a-SiO₂ on a-InGaZnO₄ (model 2), O vacancy with added H (charge +3; 4.6 Å into the amorphous SiO2 from the interface; nearest its centre are O at 1.0 Å, H at 1.7 Å and Si at 2.0 Å) in a stack by PBEsol on HSE06 geometries (remark: atoms' shifts narrowly missed their lab check; one small model of the interface; includes a wider rearrangement of the stack; atoms move off their sites; the passivant doesn't stay bonded at the defect) -> defect-induced initial-state O 1s core-level shift for one atom 3.6 Å from the defect center 1.64 eV, defect-induced initial-state O 1s core-level shift for one atom 4.3 Å from the defect center 0.74 eV, defect-induced initial-state Si 2p binding-energy shift for one atom 4.4 Å from the defect center (lower-valued of 2 site types at that distance) 0.55 eV, initial-state ΔBE(Si 2p) due to the defect (single atom, higher ΔBE of 2 site types 4.4 Å from defect center) 1.00 eV, defect-induced initial-state O 1s core-level shift for one atom 4.4 Å from the defect center 0.29 eV, defect-induced initial-state Si 2p core-level shift for one atom 4.7 Å from the defect center 1.54 eV